Calculations on the band of the bend of OH bonded to Si (mixed with the bend of CH bonded to two C and Hf; one mode per cell) at the reacting site after the step O-Hf(C5H5)2Cl* + H2O → O-Hf(C5H5)2(OH)* + HCl (earlier: HfCp2Cl2 binds at O-H and loses Cl as HCl) on alpha-cristobalite SiO2 (101) surface carrying 4.9 × 10¹⁴ single silanols/cm² (1.6 nm² per periodic cell) with rev-vdW-DF2 (remark: such values missed their lab check in r2SCAN+rVV10; the product may have lower forms) yield a harmonic wavenumber of 1088 cm-1.

Calculations on the reaction SiF3(PH2) + H2O → SiF3(OH) + PH3 in aqueous solution (non-ionized species at 1 mol·L⁻¹ in pure water, solvent not modeled explicitly) with r²SCAN-D4/SMD//B3LYP-D4 (remark: checked against only a few measurements) yield a Gibbs energy of reaction at 25 °C of -90.5 kJ/mol.

Calculations on Pd on In's site in InAl3As4 (space group P-43m) (an ordered alloy, in the growth that favours it most, with chemical potentials relative to the elements of -0.75 eV for Pd and -0.64 eV for In) with r²SCAN with HSE06 band edges (remark: the defect may not keep this charge in a larger cell; not checked against measurements) yield a formation energy with Fermi level at valence band top (charge +3) of 2.33 eV.

Calculations on a top Mn atom (originally bonded to 5 Cl) carrying 1 OiPr (the surface has 1 Cl fewer) on MnCl2(10-14) (1.58 nm² cell) with r²SCAN+rVV10 yield a Bader charge of the Mn atom of 1.43 e, a total Bader charge of the ligands of -0.71 e, an outward displacement of the Mn atom of -0.10 Å, a length of the Mn atom's shortest bond to the surface of 2.40 Å and a number of the Mn atom's remaining bonds to the surface of 3.

With r²SCAN ΔSCF on r²SCAN+rVV10 geometries, we obtain for a Ti atom (in Cl3Ti; bonded to 3 Cl, and to 2 O of the surface) of the adsorbed product of the step TiCl3* → TiCl2* + Cl* (earlier: TiCl4 dissociates at its bond to Cl) on bare monoclinic HfO2(-111) (coverage 0.76 per nm²) (remark: its lab check passed, but had no case like this; its calibration, in a metal, may not carry over; the product may have lower forms; less sure, as electrons probably drifted into a level that the hole pulls down; less sure for a transition metal in a compound) a core-level Ti 2p3/2 binding energy (from the vacuum level of the adsorbate-free surface, calibrated to one measured line) of 463.07 eV.

Calculations on Ru incorporated on the Ti sublattice (RuTi) in antiferrodistortive TiSrO3 (charge -1, spin 1/2, about C4h symmetry, nucleus: Ti with 6 O at 1.90 to 1.99 Å, 3.88 Å from the atom with the most spin, mean of 4 alike) with r²SCAN on HSE06 geometries (remark: hardly checked against measurements for such a metal; some of the distortion may be the host's own; in a test radical the isotropic part was over 25% off the all-electron value) yield an isotropic ⁴⁷Ti hyperfine coupling a of 0.83 MHz and an axial ⁴⁷Ti hyperfine coupling b (A∥ = a + 2b) of 0.28 MHz.

Calculations on a defect pair of a N antisite on the B site and an interstitial H atom (N_B–H_i) in h-BN (space group P6_3/mmc) (at the measured lattice, charge -2, spin 1/2, about C1 symmetry, nucleus: N with 3 B at 1.43 to 1.47 Å, 3.06 Å from the atom with the most spin) with r²SCAN on HSE06 geometries yield a net spin on the atom (in its Voronoi cell) of 0.012 electrons.

With PBEsol on rescaled r²SCAN geometries, we obtain for a free-standing [110] NW (diameter 0.65 nm) of Ta2Si (tantalum silicide) (space group I4/mcm) (18 atoms/cell, cell formula Ta12Si6) (remark: this method missed its lab check on elements' work functions) a work function of 3.94 eV.

Calculations on a tetragonal-phase (P4mm) PbTiO3 (001) capacitor with a SrO-ended SrRuO3(001) lower electrode and a Pt(001) upper electrode, shorted (17 cation planes with TiO2 terminal layers, cubic perovskite SrRuO3 plus fcc Pt taking the film's in-plane lattice constant, abrupt single-domain, final polarization downward from spontaneous switching of the opposite starting polarity) with spin-polarized r²SCAN+rVV10 on geometries relaxed without spin (remark: the same calculation in HSE06 missed its lab check; carriers spilled into the film in r2SCAN+rVV10, so barriers and fields reflect a pinned band edge, not the interface) yield an electron barrier (interface that the polarization points away from) of 0.74 eV, an electron barrier (interface that the polarization points toward) of -0.32 eV, a hole barrier (interface that the polarization points away from) of 1.25 eV and a hole barrier (interface that the polarization points toward) of 2.31 eV.

With PBEsol on HSE06 geometries, we obtain for a defect pair of Al incorporated on the Zr sublattice and an O vacancy (AlZr–VO) in m-ZrO2 (charge +2, spin 1/2, on the O site with 3 Zr at a mean 2.09 Å, about C1 symmetry, nucleus: Zr with 7 O at 2.04 to 2.30 Å, 4.35 Å from the atom with the most spin) a quadrupole coupling eQVzz/h of ⁹¹Zr of -25.4 MHz and a net spin on the atom (in its Voronoi cell) of 0.006 electrons.

Calculations on a Si adatom on W(211) with transition-state theory on RPBE with PBEsol's prefactor (remark: the same calculation in r2SCAN+rVV10 missed its lab check on barriers) yield a rate per path of hopping in the easiest direction (25 °C) of 1100 s⁻¹, a rate per path of hopping in the easiest direction (100 °C) of 97000 s⁻¹, a rate per path of hopping in the easiest direction (250 °C) of 1.6e+07 s⁻¹ and a rate per path of hopping in the easiest direction (400 °C) of 2.7e+08 s⁻¹.

With HSE06 on r²SCAN geometries, we obtain for C-substituted AlSb (F-43m, Sb-site dopant fraction 6.25%, dopant concentration 1.1×10²¹ cm⁻³) (neutral dopants in a periodic supercell, lattice constants fixed at the undoped r2SCAN+rVV10 values, without SOC) (remark: this method missed its lab check) an optical effective mass of the holes of 0.437 m_e and a unscreened plasma energy of 1.84 eV.